According to MACE-MPA-0 (machine-learned potential), TiVSi2 in P4/mmm has an average volume per atom of 15 Å^3/atom.
At the PET-OMat-S (machine-learned potential) level, MgCu$_{2}$ in No. 191 shows a second-order elastic constant C$_{44}$ of 26.84 GPa, a Poisson's ratio from the Hill-averaged bulk and shear moduli of 0.323, a longitudinal sound velocity v$_{l}$ (polycrystalline) of 4.613 km/s, a transverse acoustic velocity v$_{T}$ in polycrystalline form of 2.359 km/s and a θ$_{D}$ from elastic constants of 323.0 K. Experiment gives MgCu2 (C15, Fd-3m) a Debye temperature of 332 K.